DFT results

* La2ZrS5 in #55: DFT (r2SCAN) (remark: the crystal is unstable) energy to give off solid S 1.77 eV per S atom